{"formula": "RbIrCl6", "sg": "R-3m", "case": "iridium-193 Mössbauer spectra", "xc": "r2SCAN+rVV10", "Mössbauer quadrupole splitting of iridium [mm/s]": -5.09, "EFG tensor eigenvalue V_zz for Ir [×10²¹ V/m²]": -33.0, "EFG asymmetry parameter η at the Ir site": 0.00}
{"formula": "junction between In0.6875Ga0.3125As and Al0.3125Ga0.6875P0.375Sb0.625, coherently strained to (001)-oriented InP", "xc": "HSE06 with spin–orbit coupling", "remark": "the electron barrier from the first layer into the second and hole barrier from the first layer into the second missed their lab checks", "barrier height for electrons going from the first layer to the second layer [eV]": 1.072}
{"formula": "Pr6RhBr10", "sg": "P-1", "xc": "r2SCAN+rVV10", "remark": "4f levels left out", "calculated direct band gap [eV]": 0.27}
{"formula": "tetragonal Nb3Si(100)/cubic In2O3(100) stack", "xc": "r2SCAN+rVV10", "interface dipole [eV]": -1.18}
{"formula": "Rb4PuO5", "sg": "I4/m", "xc": "r2SCAN shifted to the HSE06 gap", "refractive index extrapolated to infinite wavelength": 1.75, "high-frequency dielectric constant ε_∞": 3.06, "index of refraction n for 589 nm light": 1.81, "optical birefringence (λ → ∞)": 0.012, "birefringence (λ = 589 nm)": 0.046, "V_d": 10}
{"formula": "Rb2OsCl4F2", "sg": "I4/mmm", "xc": "r2SCAN+rVV10", "Os quadrupolar coupling constant C_Q (absolute value) [MHz]": 482, "Os NQR frequency ν_NQR (highest line) [MHz]": 241}
{"formula": "SrIrZn2", "sg": "R3m", "xc": "r²SCAN", "EFG tensor eigenvalue V_zz for Ir [×10²¹ V/m²]": 18.5, "EFG asymmetry parameter η at the Ir site": 0.00}
{"formula": "ZrIr4Zn2Sn", "sg": "P4/mmm", "case": "iridium-193 Mössbauer spectra", "xc": "r²SCAN", "Mössbauer quadrupole splitting of iridium [mm/s]": 2.35, "EFG tensor eigenvalue V_zz for Ir [×10²¹ V/m²]": 15.2, "EFG asymmetry parameter η at the Ir site": 0.11}
{"formula": "Sr2AlRuO6", "sg": "Fm-3m", "xc": "r2SCAN with spin–orbit coupling", "orbital contribution to the Ru magnetic moment with spins oriented along the c axis [Bohr magnetons]": -0.019, "μ_orb of Ru (spins ∥ a) [Bohr magnetons]": -0.017}
{"formula": "Rb2KHg3F12", "sg": "P-1", "xc": "r²SCAN", "absolute difference between majority- and minority-spin VBM energies [eV]": 0.26, "absolute difference between majority- and minority-spin CBM energies [eV]": 0.47}
{"formula": "Cs2LiLa(BO3)2", "sg": "Pbcm", "case": "at 300 K", "xc": "r²SCAN", "Γ_4ph as a percentage of Γ_total for heat-carrying phonons": 14, "percentage contribution of tunneling to thermal conductivity": 29}
{"formula": "TaAu2Zn", "sg": "P4/mmm", "xc": "r²SCAN", "Au quadrupolar coupling constant C_Q (absolute value) [MHz]": 30.3, "Au NQR frequency ν_NQR (highest line) [MHz]": 15.2}
{"formula": "La8IrAs3Te4", "sg": "R-3m", "case": "iridium-193 Mössbauer spectra", "xc": "r2SCAN+rVV10", "Mössbauer quadrupole splitting of iridium [mm/s]": 0.22}
{"formula": "Cs4Ga5Al", "sg": "C2", "xc": "r2SCAN shifted to the HSE06 gap", "direct optical absorption onset E_onset at 10 μm⁻¹ [eV]": 1.37}
{"formula": "monoclinic HfO2", "sg": "P21/c", "case": "interstitial Si, in the growth that favours it most", "xc": "r2SCAN with HSE06 band edges", "formation energy for E_F in the middle of the band gap [eV]": 1.41}
{"formula": "Mg2AuAlSe4", "sg": "I-42m", "case": "valence-band holes", "xc": "HSE06 with spin–orbit coupling", "S at carrier concentration 1e+18 cm⁻³ and T = 300 K [μV/K]": 731, "S at carrier concentration 1e+19 cm⁻³ and T = 300 K [μV/K]": 533, "S at carrier concentration 1e+20 cm⁻³ and T = 300 K [μV/K]": 337, "S at carrier concentration 1e+21 cm⁻³ and T = 300 K [μV/K]": 151}
{"formula": "rhombohedral LaAlO3", "sg": "R-3c", "case": "Mg on Al's site next to N on O's site", "xc": "HSE", "remark": "Mg_Al–N_O(+1) is lower with its parts further apart", "net magnetic moment of the defect with charge +1 [Bohr magnetons]": 1}
{"formula": "monoclinic zirconia", "sg": "P2_1/c", "case": "silicon incorporated on the zirconium sublattice, in the growth that favours it most", "xc": "r2SCAN with HSE06 band edges", "remark": "further charges may be stable", "defect formation energy of the +4 charge state for E_F at the valence band edge [eV]": -0.78, "defect formation energy of the +3 charge state for E_F at the valence band edge [eV]": -0.10, "defect formation energy of the +2 charge state for E_F at the valence band edge [eV]": 0.53}
{"formula": "W2Si", "sg": "Fddd", "xc": "r²SCAN", "Re ε_r at 633 nm wavelength": 0.11}
{"formula": "Li5TlO4", "sg": "P4_2/nmc", "case": "oxygen self-interstitial, in the growth that favours it most", "xc": "r2SCAN with HSE06 band edges", "defect formation energy of the +1 charge state for E_F at the valence band edge [eV]": 0.78}
{"formula": "PtAg2Au5", "sg": "Pbam", "xc": "r²SCAN", "EFG tensor eigenvalue V_zz for Pt [×10²¹ V/m²]": -3.72, "EFG asymmetry parameter η at the Pt site": 0.25}
{"formula": "Sr2AuGe2Si", "sg": "Fmmm", "xc": "r²SCAN", "EFG tensor eigenvalue V_zz for Au [×10²¹ V/m²]": 32.3, "EFG asymmetry parameter η at the Au site": 0.28, "Au quadrupolar coupling constant C_Q (absolute value) [MHz]": 427, "Au NQR frequency ν_NQR (highest line) [MHz]": 217, "EFG asymmetry parameter η at the Ge site": 0.53}
{"formula": "Sr2CuO2Cl", "sg": "R-3m", "xc": "GW (G₀W₀@r2SCAN)", "calculated band gap [eV]": 4.61}
{"formula": "La2Sc2Ge2N", "sg": "I4/mmm", "xc": "r²SCAN", "minimum Sc–N interatomic distance [angstrom]": 2.19, "minimum La–N interatomic distance [angstrom]": 2.71, "minimum Sc–Ge interatomic distance [angstrom]": 2.96}